Crystal	Space group	Case	Theory	Result
BaPt5	P6/mmm	La substituting for Ba, under -1.5% of biaxial strain in the (0001) plane, 25% La	DFT (PBE)	lattice constant a 5.520 Å; lattice constant c 4.403 Å; mean distance from the doped site to its 18 nearest neighbours 3.389 Å; change in volume per atom -0.078 %
rhombohedral Co<sub>3</sub>IrGeSi<sub>3</sub>	R3, rhombohedral	gold atom occupying an iridium lattice site, 1/4 substitution	DFT (PBEsol)	lattice constant a 6.393 Å; lattice constant c 7.966 Å; mean distance from the doped site to its 13 nearest neighbours 2.651 Å; change in volume per atom 1.107 %
monoclinic Ga<sub>6</sub>P<sub>5</sub>As	Cm, monoclinic	silicon atom occupying a gallium lattice site (site 5 of 6), 1/18 substitution	DFT (PBE)	lattice constant a 13.19 Å; lattice constant b 3.902 Å; lattice constant c 11.07 Å; mean distance from the doped site to its 4 nearest neighbours 2.388 Å; change in volume per atom -0.654 %
1T-hafnium disulfide	-	nitrogen atom occupying a sulfur lattice site, doped at 1 in 18, biaxially strained by +1.6% in the (0001) plane	PBE+D3(BJ)	lattice constant a 3.656 Å; lattice constant c 5.609 Å; mean distance from the doped site to its 3 nearest neighbours 2.050 Å; change in volume per atom -2.006 %